[DFT (r2SCAN)] Ti₈C₂N₃(110) slab in C2/m, 5.1 Å slab: average nearest-neighbor distance ⟨dNN⟩ = 2.016 Å, film thickness measured between the outermost atomic centers = 3.464 Å, separation of the closest pair of atoms = 1.964 Å